Computed values

beta-Ga2O3, V_{O}–Hf_{Ga}, occupying the Ga(6 O, mean 2.00 Å) and O(4 Ga, mean 2.01 Å) sites, net magnetization 1 μB in charge state +2 and 0 μB in charge state +1, metastable configuration in charge states +2 and +1; DD-r²SCAN (remark: one charge is never the lowest (negative U); the pair isn't bound at some charges); transition level above valence band (+2/+1): 3.08 eV; transition level below conduction band (+2/+1): 2.46 eV